[r2SCAN+rVV10] C12H8Br2S (Pc): distance to the next valence band = 0.00 eV
[r²SCAN] Sr3AlN3 (P21/c): distance to the next valence band = 0.00 eV